DFT results

r²SCAN+U gives CsCr3O8 in Pnma an energy above the ground-state hull of 6 meV/atom and a theoretical density of 3.73 g/cm³. r²SCAN gives tetragonal InZnAu2Sr in I-4m2 a dip position in the reflection spectrum of 720 nm and a reflectivity at the dip of 67 %. r²SCAN gives orthorhombic Al5Ag7Ba in Imm2 a worst-axis ρ0λ of 25.6 ×10⁻¹⁶ Ω m². r²SCAN+rVV10 gives C10H7N3 in P-1 an average atomic basin volume of carbon from Bader analysis of 9.5 Å3, an average atomic basin volume of hydrogen from Bader analysis of 6.2 Å3 and an average atomic basin volume of nitrogen from Bader analysis of 18.2 Å3. r²SCAN gives tetragonal Fe2GdB2 in I4/mmm a distance between the nearest iron and boron atoms of 2.06 angstrom and a distance between the nearest gadolinium and boron atoms of 2.84 angstrom. r²SCAN+rVV10 shifted to the HSE06 gap predicts that triclinic C17H16N2S in P-1 has a static refractive index n(0) of 2.13, an optical permittivity ε_opt of 4.55, a birefringence in the long-wavelength limit of 1.201, a direct absorption edge (α = 1 μm⁻¹) of 2.17 eV, a theoretical absorption threshold measured from the band-gap energy of 0.01 eV and a direct absorption edge (α = 10 μm⁻¹) of 2.17 eV. r²SCAN predicts that tetragonal InZnY4 in P4/mmm has a worst-axis ρ0λ of 141 ×10⁻¹⁶ Ω m². r²SCAN gives tetragonal AgCu6Pd in P4/mmm a compression modulus of 155 GPa.